First-principles data

| formula | system | functional | remark | lowest principal value of the elastic dipole (positive if it expands the crystal) (charge -1, Fermi level at the valence band top) [eV] | middle principal value of the elastic dipole (positive if it expands the crystal) (charge -1, Fermi level at the valence band top) [eV] | highest principal value of the elastic dipole (positive if it expands the crystal) (charge -1, Fermi level at the valence band top) [eV] |
|---|---|---|---|---|---|---|
| monoclinic HfO₂ | Sc–F defect pair (Sc_{Hf}–F_{O}), most favourable atomic arrangement for each defect charge | HSE06 hybrid DFT | the supercell may bias an open shell's anisotropy; not checked against measurements | -1.1 | -0.3 | 6.8 |